Simulation summary

Compound, Symmetry, Case, Theory, Remark, Result, expt.
Bi3SbSe6, R-3m, -, PBE+D3(BJ), -, density 7.330 g/cm³; mean distance to the nearest neighbour 2.867 Å; lattice constant a 8.229 Å; lattice constant c 28.34 Å; mean distance from the Se site to its first shell of neighbours 2.947 Å, -
SiC, P3m1, +1% uniaxial deformation along [0001], GGA-PBEsol, -, lowest optical phonon at the zone centre (negative if imaginary) 162.6 cm⁻¹; mean electronic relative permittivity 7.188; long-wavelength refractive index (mean over directions) 2.681; birefringence (extraordinary less ordinary index) 0.057, "unstrained SiC (3C, F-43m): electronic permittivity 6.5; unstrained SiC (4H, P63mc): refractive index 2.6; unstrained SiC (α (4H or 6H)): size of the birefringence 0.043 (single crystal, at 589 nm)"
rock-salt CdS, Fm-3m, -, optB88-vdW, -, bulk modulus 75 GPa, CdS (P63mc): bulk modulus 59 GPa
Cs2TeBrF6, Fm-3m, -, PET-MAD-S 1.6 (machine-learned potential), without LO-TO splitting, highest zone-center phonon frequency 469 cm⁻¹, -